PBEsol predicts that NaCl-type indium(II) telluride (-2.4% equibiaxial strain in (001)) has a min. optical phonon freq. at Γ (imag. as negative) of 53.46 cm-1.
PBE gives hcp elemental ruthenium [P6$_3$/mmc] (-2.4% biaxial strain in (10-10), no Poisson relaxation) a min. optical phonon freq. at Γ (imag. as negative) of 210.7 cm-1.
RPBE predicts that Ta2O5 [Cmmm] (+3% uniaxial strain along [100]) has a min. optical phonon freq. at Γ (imag. as negative) of -74.41 cm-1.
WC gives CaPbF4 [R-3m] a min. optical phonon freq. at Γ (imag. as negative) of 87.90 cm-1.
MACE-MPA-0 (machine-learned potential) gives niobium aluminum carbide (Nb$_4$Al$_3$C$_6$) [P6$_3$/mmc] a min. optical phonon freq. at Γ (imag. as negative) of 40.95 cm-1.
PBE gives ordered Sc$_{0.25}$Ga$_{0.25}$Al$_{0.5}$N [Cm] (+0.8% equibiaxial strain in (010)) a min. optical phonon freq. at Γ (imag. as negative) of 171.7 cm-1, an orientationally averaged electronic relative permittivity ε$_r$,∞ of 5.596 and a direction-averaged n(0) of 2.365.
PBEsol gives LiCoSc2 [Fm-3m] (on the lattice of LiRhSc2) (remark: doubtful: differences from other cells or methods may come from unequal k-meshes, smearings or other settings) a min. optical phonon freq. at Γ (imag. as negative) of 137.1 cm-1.
LDA gives Ba2ZrTiO6 [I4mm] (on the lattice of Pb2ZrTiO6) a min. optical phonon freq. at Γ (imag. as negative) of 67.67 cm-1, an orientationally averaged electronic relative permittivity ε$_r$,∞ of 5.661, a direction-averaged n(0) of 2.379 and an optical birefringence (extraordinary minus ordinary) of -0.023.
PET-OMat-S (machine-learned potential) predicts that the Hf-Nb compound Hf$_3$Nb$_4$ [Fmm2] has a min. optical phonon freq. at Γ (imag. as negative) of -49.91 cm-1.
SevenNet-0 (machine-learned potential) predicts that CdZnSeTe [P3m1] (-0.8% uniaxial strain along [11-20]) has a min. optical phonon freq. at Γ (imag. as negative) of 39.76 cm-1.
PBEsol predicts that fluorite-type tin(IV) oxide has a min. optical phonon freq. at Γ (imag. as negative) of 311.4 cm-1.
SevenNet-l3i5 (machine-learned potential) predicts that lithium metagallate [Cmmm] has a min. optical phonon freq. at Γ (imag. as negative) of 74.28 cm-1.
PET-OMat-S (machine-learned potential) gives MgYAuPb [F-43m] a min. optical phonon freq. at Γ (imag. as negative) of 56.38 cm-1.
r2SCAN predicts that θ-tantalum(III) nitride [P-6m2] (under uniaxial strain of +3.6% in the [0001] direction, other dimensions fixed) has a min. optical phonon freq. at Γ (imag. as negative) of 473.1 cm-1.
PW91 gives MoSn3S8 [R-3m] a min. optical phonon freq. at Γ (imag. as negative) of -69.63 cm-1.
rigid-ion Morse (force field) gives magnesium titanium tin oxide (Mg$_2$TiSnO$_6$) [R3] a min. optical phonon freq. at Γ (imag. as negative) of 190.3 cm-1.